First-principles data

* La4Zn4Ge2InSn [Imm2]: TM (remark: doubtful: it includes the strain energy of another functional's geometry) energy of mixing from La2Zn2GeSn and La2Zn2GeIn in the P-6m2 structure 4.648 meV/atom